HSE06 on r2SCAN geometries run on low-density amorphous InGaZnO4 (5.24 g/cm³), O atom (bonded to 1 In and 2 Ga; 2.90 Å from the defect) at interstitial H (charge +1; as a hydroxyl; nearest metals Ga at 2.4 Å, Ga at 2.5 Å, Ga at 2.5 Å, Ga at 2.6 Å and Zn at 2.8 Å) (remark: such values missed their lab check; a learned potential made the glass) finished: oxygen-17 quadrupolar coupling C_Q = 5.11 MHz
DFT-r2SCAN run on the Σ51 (551)[1-10] symmetric tilt grain boundary in fcc Au (remark: a lower structure may exist) finished: min. Au-Au interatomic distance, d_min = 2.68 Å
HSE06 on r2SCAN geometries run on amorphous phase of In-Ga-Zn-O with 1:1:2 cation stoichiometry, O atom (of a hydroxyl; neighbours Zn at 2.10 Å (which has 4 O), In at 2.18 Å (6 O), In at 2.35 Å (5 O); H at 0.996 Å; 1.0 Å from the defect) at interstitial H (charge +1; as a hydroxyl; nearest metals Zn at 2.2 Å, Zn at 2.5 Å, In at 2.6 Å, In at 2.8 Å and In at 2.8 Å) (remark: such values missed their lab check; a learned potential made the glass) finished: oxygen-17 quadrupolar coupling C_Q = -4.28 MHz, quadrupolar asymmetry = 0.59
a mean-field microkinetic model on rev-vdW-DF2 (worse than guessing on published processes) run on thermal ALD of ruthenium films on Ru(10-11) from RuO4, with SiH4 as the second reactant, doses: 10 Pa for 2 s then 100 Pa for 10 s, with 5 s purges (remark: this model missed its lab check; unlimited, CVD-like growth from an endless supply of gas, with solid SiO2 favoured; the precursor alone deposits more if its residues can form a compound) finished: net growth per cycle (GPC) of Ru at 400 °C = 0.55 atoms/nm²
scalar-relativistic PBE0 run on an isolated pair of neutral Li and As atoms, lowest electronic state found, relative to the separate atoms (remark: not checked against measurements) finished: interatomic potential energy U(r) at r = 1.4 Å = 5.185 eV, interatomic potential energy U(r) at r = 1.5 Å = 3.346 eV, interatomic potential energy U(r) at r = 1.6 Å = 1.870 eV, interatomic potential energy U(r) at r = 1.8 Å = 0.106 eV, interatomic potential energy U(r) at r = 2 Å = -1.021 eV
scalar-relativistic LDA run on an isolated pair of neutral O and Ga atoms, lowest electronic state found, classical scattering by the repulsive part of the potential, by centre-of-mass energy (remark: not checked against measurements) finished: momentum transfer cross-section σ_mt at a collision energy of 100 eV = 2.30 Å², momentum transfer cross-section σ_mt at a collision energy of 300 eV = 1.32 Å², momentum transfer cross-section σ_mt at a collision energy of 1000 eV = 0.633 Å², momentum transfer cross-section σ_mt at a collision energy of 3000 eV = 0.287 Å²
r2SCAN+rVV10 run on initially bare α-quartz SiO2(0001), closed by siloxane bridges, after adsorbing 7.0 HF per nm², 1.44 nm² cell (remark: a rebuilt layer, which a real surface needn't reach) finished: mean net atomic charge (Bader) of added H with 1 O neighbours = 0.64 e, r(H-O), average bond length for added H atoms bonded to 1 O = 0.971 Å
DFT-r2SCAN run on amorphous Ga-Zn-O with Ga:Zn = 5:1, Ga atom (bonded to 5 O; 3.15 Å from the defect) at interstitial H (charge +1; as a hydroxyl; nearest metals Zn at 2.4 Å, Ga at 2.6 Å, Ga at 2.6 Å, Zn at 2.8 Å and Zn at 2.8 Å) (remark: not checked against measurements; a learned potential made the glass; without the cell's charged background, about 0.2 eV higher per unit of positive charge; with the core hole its sign may differ) finished: initial-state chemical shift of the Ga 1s binding energy from its mean in the defect-free film = 0.12 eV, initial-state Ga 1s core-level binding energy shift relative to the same atom in the defect-free structure = 0.02 eV
DFT-r2SCAN run on P21/c ZrO2, film constrained in plane to the (011) net of the polar phase, biaxially strained by +3%, in its own energetically favored orientation (remark: not checked against measurements) finished: pseudocubic lattice parameter, shortest axis = 4.943 Å, intermediate pseudocubic lattice parameter = 5.095 Å, longest pseudocubic axis = 5.445 Å
DFT-HSE06 run on monoclinic HfO2, interstitial tantalum (Ta_{i}), M_tot = 1 μ_B at q = +4, M_tot = 0 μ_B at q = +3 (remark: the spin is unsure; an unsure charge correction; the host also self-traps holes; such energies were too low in their lab check) finished: vertical emission energy for radiative capture of a hole by the defect in charge state +3 = 2.29 eV, vertical excitation energy from the VBM to the defect level, initial charge state +4 = 3.85 eV
DFT-r2SCAN run on C substitution for Si at the (110) TB in MnP-type NiSi, A = 0.68 nm² per solute (remark: not checked against measurements; the fracture surfaces are metastable) finished: Rice-Wang change in work of separation per solute atom, solute at its most stable site on either fracture surface (negative if embrittling) = -1.06 eV, change in work of separation per area, solute in the most favourable surface site on either side of the fracture = -0.25 J/m^2, free-surface segregation energy ΔE_seg^FS in NiSi, relative to the solute on a substitutional bulk site, for the most stable site on either fracture surface (negative = segregation favored) = -1.58 eV
DD-RSH-CAM run on tetragonal perovskite BaO3Ti, lanthanum substitutional on barium (LaBa) (remark: the perfect host is probably unstable at 0 K; a further charge may be stable; this method missed its lab check) finished: highest stable charge q = 1 e, minimum stable charge state = 0.00 e
r2SCAN with HSE06 band edges run on α-BeO, silicon substitutional on oxygen (SiO) (remark: such peaks were too low in GaN) finished: peak emission energy E_em for hole capture at charge 0 (if radiative) = 3.80 eV
PBE0-D3(BJ)//ωB97X-D3(BJ) run on gas-phase dissociative ionization e⁻ + PHEt → PH⁺ + C2H5 + 2 e⁻ (remark: not checked against measurements) finished: thermodynamic threshold energy at 0 K = 12.98 eV
DFT-r2SCAN run on amorphous phase of In-Ga-Zn-O with 2:1:1 cation stoichiometry, Ga atom (bonded to 4 O; 3.97 Å from the defect) at an O vacancy holding one H (charge +1; as H on metal; the missing O was bonded to 1 In and 2 Ga; nearest metals In at 1.9 Å, Ga at 2.4 Å, Ga at 2.7 Å, Zn at 3.2 Å and Zn at 3.3 Å) (remark: not checked against measurements; a learned potential made the glass; without the cell's charged background, about 0.2 eV higher per unit of positive charge; with the core hole its sign may differ) finished: initial-state chemical shift of the Ga 1s binding energy from its mean in the defect-free film = -0.84 eV, initial-state Ga 1s core-level binding energy shift relative to the same atom in the defect-free structure = -0.49 eV
optB88-vdW//rev-vdW-DF2 run on reaction Al(CH3CH(CH2)CH3)2(Cp)* → Al(CH3CH(CH2)CH3)2* + (Cp)* on Al-terminated Al3Ti(110) (remark: this method puts whole depositions too far uphill) finished: surface reaction energy ΔE, each adsorbate in its own cell = -0.70 eV
DFT-r2SCAN run on Cl on O's site in amorphous In-Ga-Zn oxide (In:Ga:Zn = 1:3:2), mean over sites, Fermi level at the conduction band minimum, against ½Cl2 and ½O2 (remark: a learned potential made the glass; not checked against measurements) finished: energy required to form the defect in charge state +1 = 2.15 eV
r2SCAN+rVV10 run on clean Pt(111), reaction Ru(tmm)(CO)3 → Ru(tmm)(CO)2* + CO* (Ru(tmm)(CO)3 = tricarbonyl(trimethylenemethane)ruthenium) at a full inhibitor layer of butanethiol (bound by BuSH → C4H9S* + ½ H2; 5.4 per nm²), less one molecule per cell,, simulation cell cross-section 1.67 nm² (remark: not checked against measurements; a higher saddle may lie on the way; from a constrained structure, not a true saddle) finished: TS energy relative to separated reactants = 0.03 eV, activation energy from the adsorbed state = 0.59 eV, ΔE_TS = E_TS(with inhibitor) − E_TS(without inhibitor), best site on each surface = 3.72 eV
rev-vdW-DF2 run on Zr(cyclo[CCHCHCHCH])Cp adsorbed on Si-terminated ZrSi2(021) (axes c < a < b) finished: q_Bader(ads) = -0.03 e, ΔΦ upon adsorption (1 adsorbate per 1.53 nm²) = -1.06 eV, highest harmonic wavenumber of the adsorbate = 3157 cm-1
LAK run on LaRuGe (space group P4/nmm), r2SCAN structure finished: ballistic conductance per unit area across the (001) plane = 0.490 ×10¹⁵ S/m², ballistic conductance per unit area across the (100) plane = 0.418 ×10¹⁵ S/m², ballistic conductance per unit area across the (110) plane = 0.429 ×10¹⁵ S/m², ballistic conductance per unit area across the (101) plane = 0.469 ×10¹⁵ S/m², ballistic conductance per unit area across the (111) plane = 0.452 ×10¹⁵ S/m²
ωB97M(2) with measured sublimation enthalpies and rev-vdW-DF2's formation energy of the solid run on reaction Ir(CH2CHCH2)(CO)3(g) + Al(C2H5)3(g) → IrAl(s) + 5/6 CH3CHCH2(g) + 13/4 C2H4(g) + 3 CO(g) + H2(g) (remark: the same calculation in ωB97M-V missed its lab check) finished: 298 K reaction enthalpy = 2.17 eV
DFT-HSE06 run on in-plane W_Se + V_Se pair in a suspended 2H-WSe2 monolayer finished: thermodynamically stable charge state with the Fermi level at mid-gap = 0.00 e, highest accessible stable charge state q = 1 e, lowest stable charge state = -1 e
DFT-r2SCAN run on amorphous HfO2 capacitor with TiN(001) electrodes and 5.2 excess O atoms per nm², O atom (bonded to 2 Hf at 1.96 to 1.97 Å with an angle of 132°; 0.8 Å from the defect's centre; 2.8 Å into the amorphous HfO2 from the electrode's outer plane) at an O vacancy (2.1 Å into the amorphous HfO2 from the electrode's outer plane) in a stack (remark: one small model of the interface; the stack has a lower, rebuilt form; includes a wider rearrangement of the stack; atoms move off their sites) finished: ground-state QTAIM charge of O = -1.30 e, electron gain on the core-hole atom in bands within about 1 eV of the Fermi level = 0.00
ωB97M-V//ωB97X-D3(BJ) run on gas-phase dissociative ionization e⁻ + GaMe2(NC4H8) → GaMe(NC4H8) + CH3⁺ + 2 e⁻, ligand: pyrrolidino (remark: not checked against measurements) finished: thermodynamic threshold energy at 0 K = 13.04 eV